Computed values

Crystal & Symmetry & Functional & Result \\
\hline
cryolite-type F₆Na₃Ti & - & r²SCAN+U & site-projected magnetic moment of Ti 0.72 μ_B \\
C12H8Cl2N4Ni & P21/c & r²SCAN+rVV10 & hole effective mass along a 4.5 mₑ; effective hole mass parallel to b 39 mₑ \\
monoclinic CoO₆SbSr₂ & #14 & r²SCAN+U & mean Bader atomic volume of strontium 15.6 Å3; mean Bader atomic volume of cobalt 7.5 Å3; mean Bader atomic volume of antimony 8.6 Å3; mean Bader atomic volume of oxygen 12.7 Å3 \\
triclinic CoPO₃F·3H₂O & #2 & r²SCAN+U+rVV10 shifted to the HSE06 gap & refractive index at 589 nm in a direction 41° from the b axis 1.55; n (λ = 589 nm, E at 26° to c) 1.56; n (λ = 589 nm, E at 43° to a) 1.59 \\